First-principles data

| Compound | Symmetry | Case | Functional | Remark | Result |
|---|---|---|---|---|---|
| low quartz (silica) | - | $\mathrm{C_{Si}}$-$\mathrm{F_{O}}$ pair, charge 0, spin 1/2, about C1 symmetry, nucleus: Si with 4 O at 1.61 to 1.64 Å, 2.67 Å from the atom with the most spin | DD-PBE0 on HSE06 geometries | the isotropic part lacks core polarization | Si-29 contact hyperfine constant -14.9 MHz; axial component b of the ²⁹Si hyperfine tensor (A∥ = a + 2b) -1.95 MHz |
| the gas-phase reaction BMe2(OAc) → BMe2 + OAc | - | - | PBE0-D3(BJ) | - | d(B-O) to the leaving ligand in the reactant 1.615 Å; sum of Wiberg-Mayer bond orders to the leaving ligand 1.21; net charge on the dissociating ligand in the undissociated reactant from Bader analysis -0.78 e; unrelaxed electronic dissociation energy 563 kJ mol⁻¹ |
| diamond-cubic Ge | Fd-3m | Cr on Ge's site, charge -1, 3 unpaired electrons, no free-carrier scattering, 1e20 defects/cm³ | PBEsol (partly with r2SCAN force constants) + T-matrix and Boltzmann transport | the same calculation in r2SCAN missed its lab check on dopants that give free carriers; leaves out scattering by the defect's spin or reorientation; from a small supercell, whose images affect the defect strongly; the host's gap nearly or wholly closes in this functional | average inverse relaxation time for phonon-defect scattering at 0.5 THz (force-constant change ΔK only) 1.5 ns⁻¹; average inverse relaxation time for phonon-defect scattering at 1 THz (force-constant change ΔK only) 350 ns⁻¹; average inverse relaxation time for phonon-defect scattering at 1.5 THz (force-constant change ΔK only) 52 ns⁻¹; average inverse relaxation time for phonon-defect scattering at 2 THz (force-constant change ΔK only) 89 ns⁻¹; average inverse relaxation time for phonon-defect scattering at 3 THz (force-constant change ΔK only) 70 ns⁻¹; average inverse relaxation time for phonon-defect scattering at 4 THz (force-constant change ΔK only) 6.8 ns⁻¹ |
| reaction cyclo[CH(SiI)CHCHCHCH]* → (Cp)* + SiI* on Si-terminated NiSi$_{2}$(111) | - | - | rev-vdW-DF2 | - | length of the breaking Si-C bond in the transition state 2.39 Å; magnitude of the imaginary frequency at the transition state in the rigid-slab approximation 58 cm⁻¹; net atomic Bader charges summed over the adsorbate in the transition state -0.47 e; change in forward activation energy on including zero-point energy -0.03 eV |
| diamond cubic silicon | Fd-3m | $\mathrm{As_{Si}}$, q = +1, n$_{def}$ = 1 × 10²⁰ cm⁻³, no scattering by free carriers | PBEsol (partly with r2SCAN force constants) + T-matrix and Boltzmann transport | the same calculation in r2SCAN missed its lab check on dopants that give free carriers | phonon thermal conductivity degradation (T = 300 K) 35 %; increase in thermal resistivity at 300 K 4.1 m K/kW |
| O-deficient orthorhombic Pca2_1 HfO$_{2}$ with uncompensated vacancies on 3.12% of the O sites | - | (001) thin film biaxially strained by -2%, Hf$_{32}$O$_{62}$ simulation cell | DFT-LDA | not checked against measurements | unit-cell parameter a 5.079 Å; b-axis lattice constant 4.874 Å; c-axis lattice parameter 5.051 Å |
| process CF$_{2}$(g) + e⁻ → CF(g) + F⁺(g) + 2e⁻ | - | - | B2GP-PLYP-D3(BJ)//ωB97X-D3(BJ) | this method's mean absolute error is over its lab check's limit | reaction threshold energy from thermochemistry at 0 K 22.56 eV |
| cubic diamond (carbon) | - | $\mathrm{Si_{i}}$, using elemental reference phases for the atomic chemical potentials | hybrid DFT (HSE06) | a lower state may be missing; not checked against measurements | formation energy at the VBM for charge state +1 14.70 eV; formation energy at the VBM for charge state -1 18.93 eV |
| HfPtAl | P-62c | r2SCAN lattice parameters and atomic positions | PBEsol + Boltzmann transport with a constant mean free path | the same calculation in r2SCAN missed its lab check; so anisotropic that a polycrystal's value can lie far from the mean | ordinary Hall coefficient for B ∥ a and ω$_{cτ}$ ≪ 1 at 295 K (R$_{H}$ < 0 for electrons) 2.49 ×10⁻¹⁰ m³/C; weak-field ordinary Hall constant at 295 K for a c-axis field (positive if hole-like) 21.7 ×10⁻¹⁰ m³/C; ordinary ⟨R$_{H}$⟩ (295 K, B → 0, orientation average) 8.89 ×10⁻¹⁰ m³/C |
| a-Al$_{2}$SiO$_{5}$ | - | one triplet O2 molecule, energetically preferred site in one glass model, centered 2.38 Å from the nearest atom of the unperturbed network, closest approach O–Al at 2.54 Å | r2SCAN+rVV10 | not checked against measurements; a learned potential made the glass; bonds of the glass change; the search can miss sites where the gas takes an electron or reacts; counted from a lower form of the glass | energy of solution from the gas phase (negative if energetically favourable) 0.27 eV; zero-point energy (ZPE) contribution to the energy of solution 0.05 eV |
| a-Al$_{2}$O$_{3}$ (7.2 OH/nm²) | - | reaction WF6 → WF5* + F* at a full inhibitor layer of acetic acid (bound by AcOH + OH* → C2H3O2* + H2O; 5.4 per nm²), less one molecule per cell,, 1.11 nm² supercell | r2SCAN+rVV10 | a surface atom is drawn up, over an unknown barrier; one patch of a glass that a learned potential made; the reference layer relaxed to a lower form; the slab has a lower form | q$_{B}$(reacting O, TS) from Bader charge analysis -1.14 e; q$_{B}$(reacting Al, TS) from Bader charge analysis 2.60 e; q$_{B}$(reacting W, TS) from Bader charge analysis 3.43 e; q$_{B}$(reacting F, TS) from Bader charge analysis -0.86 e |
| a-As$_{2}$Se$_{3}$ | - | reaction As-Se + H2O → As-OH + H-Se of one molecule with one As-Se bond, one representative site, d(As–Se) = 2.5 Å, ∠As–Se–As = 88°, attacked As bound to 3 Se, leaving Se to 2 As | r2SCAN+rVV10 | a learned potential made the glass | computed band gap E$_{g}$ at Γ of the pristine host (no molecule present) 1.42 eV; computed Γ-point band gap of the supercell in the pre-reaction complex 1.41 eV |
| gaseous Pt(CO)2 | - | name: dicarbonylplatinum | ωB97M-V//ωB97X-D3(BJ) | unsure, as CCSD(T) disagrees | IP_ad 8.71 eV |
| the aqueous oxidation of the Si-Si bond of Si(OH)3-SiH3 (a cluster model of silicon) by H2O2 | - | 2 further explicit waters, etchant at 1 mol/L, multistep oxidation | ωB97M-V/SMD//B3LYP-D4 | this method missed its lab check | E$_{elec}$(PC) rel. to isolated reactants -596.3 kJ mol⁻¹ |
| Li$_{2}$PtH$_{2}$ | Immm | r2SCAN-relaxed structure, a < b < c | LAK | - | ballistic conductance per unit area across the (111) plane 0.351 ×10¹⁵ S/m² |
| extra H atom at an interstitial site near the amorphous HfO$_{2}$/amorphous SiO$_{2}$ interface | - | depth of 4.0 Å in amorphous SiO$_{2}$ from interface 2, 1 O neighbor(s) in charge state +1, 1 Si neighbor(s) in charge state -1 | HISS | one site in one model; a metastable level in HSE06; its depth differs with its charge; the same calculation in HSE06 missed its lab check | (+1/0) charge transition level above the a-HfO$_{2}$ VBM 5.24 eV |